Task: estimate the LAK result for Ga2Al3BAs6 (Cm) (remark: doubtful: it includes the strain energy of another functional's geometry).
Answer: formation energy -0.35 eV per atom